crystal, symmetry, method, remark, result
Rh4SnSb3 (rhodium tin antimonide), "Pm, no. 6", r2SCAN meta-GGA, -, elastic constant (C11) 221 GPa; elastic constant (C12) 152 GPa; elastic constant (C13) 115 GPa; elastic constant (C22) 205 GPa; elastic constant (C23) 99.0 GPa; elastic constant (C33) 186 GPa
Zn-Al compound Zn3Al2, "P21/m, no. 11", r2SCAN meta-GGA, -, elastic constant (C46) 2.3 GPa
Y2PdGa2, P4/mbm, r2SCAN meta-GGA, elastically unstable, elastic constant (C11) 79.9 GPa; elastic constant (C12) 120 GPa; elastic constant (C13) 61.6 GPa; elastic constant (C33) 143 GPa; elastic constant (C44) 59.7 GPa; elastic constant (C66) 53.5 GPa
K7NbAs4, Pmn21, r2SCAN+rVV10, -, elastic constant (C44) 13.8 GPa; elastic constant (C55) 12.5 GPa; elastic constant (C66) 1.1 GPa
ZnIn3AsSe4, P1, r2SCAN+rVV10, -, elastic constant (C24) 8.2 GPa; elastic constant (C25) -0.6 GPa; elastic constant (C26) -0.3 GPa; elastic constant (C34) -7.3 GPa; elastic constant (C35) 0.4 GPa; elastic constant (C36) 0.0 GPa
Zr2CuZn, P4/mmm, r2SCAN meta-GGA, -, elastic constant (C11) 138 GPa; elastic constant (C12) 110 GPa; elastic constant (C13) 109 GPa; elastic constant (C33) 132 GPa; elastic constant (C44) 44.8 GPa; elastic constant (C66) 44.2 GPa
SrNiSi3, I4mm, r2SCAN meta-GGA, -, elastic constant (C11) 164 GPa; elastic constant (C12) 58.4 GPa; elastic constant (C13) 63.3 GPa; elastic constant (C33) 176 GPa; elastic constant (C44) 76.0 GPa; elastic constant (C66) 59.4 GPa
Cu-Zn-Al compound Cu8ZnAl2, "P-1, no. 2", r2SCAN meta-GGA, -, elastic constant (C44) 70.6 GPa; elastic constant (C55) 41.7 GPa; elastic constant (C66) 63.1 GPa; elastic constant (C14) -16.6 GPa; elastic constant (C15) -33.5 GPa; elastic constant (C16) -16.8 GPa
Sr-Au-In compound Sr2Au2In, "C2/c, no. 15", r2SCAN meta-GGA, -, elastic constant (C11) 60.6 GPa; elastic constant (C12) 28.7 GPa; elastic constant (C13) 43.5 GPa; elastic constant (C22) 71.8 GPa; elastic constant (C23) 40.8 GPa; elastic constant (C33) 77.9 GPa
Na10Co4O9, P-1, r2SCAN+U, -, elastic constant (C11) 91.8 GPa; elastic constant (C12) 39.2 GPa; elastic constant (C13) 44.8 GPa; elastic constant (C22) 98.3 GPa; elastic constant (C23) 35.3 GPa; elastic constant (C33) 82.4 GPa
Sr3IrSn3, C2/m, r2SCAN meta-GGA, -, elastic constant (C11) 69.9 GPa; elastic constant (C12) 27.5 GPa; elastic constant (C13) 27.8 GPa; elastic constant (C22) 85.3 GPa; elastic constant (C23) 35.1 GPa; elastic constant (C33) 83.9 GPa
BaYCuTe2S, "Cmcm, no. 63", r2SCAN+rVV10, -, elastic constant (C11) 91.0 GPa; elastic constant (C12) 33.4 GPa; elastic constant (C13) 23.2 GPa; elastic constant (C22) 76.3 GPa; elastic constant (C23) 34.3 GPa; elastic constant (C33) 114 GPa
Dy4MgRh, F-43m, r2SCAN meta-GGA, -, elastic constant (C11) 90.3 GPa; elastic constant (C12) 39.9 GPa; elastic constant (C44) 24.6 GPa
Cs4PdP2S8, "P-1, no. 2", r2SCAN+rVV10, -, elastic constant (C11) 32.5 GPa; elastic constant (C12) 9.1 GPa; elastic constant (C13) 8.7 GPa; elastic constant (C22) 29.3 GPa; elastic constant (C23) 10.5 GPa; elastic constant (C33) 37.1 GPa
Ti-Pd-Al compound Ti3PdAl4, "P4/mmm, no. 123", r2SCAN meta-GGA, -, elastic constant (C11) 221 GPa; elastic constant (C12) 65.9 GPa; elastic constant (C13) 107 GPa; elastic constant (C33) 169 GPa; elastic constant (C44) 119 GPa; elastic constant (C66) 51.8 GPa
AlPSe, "P21/m, no. 11", r2SCAN+rVV10, -, elastic constant (C44) 25.9 GPa; elastic constant (C55) 10.6 GPa; elastic constant (C66) 5.1 GPa; elastic constant (C15) 0.8 GPa; elastic constant (C25) -3.4 GPa; elastic constant (C35) -12.3 GPa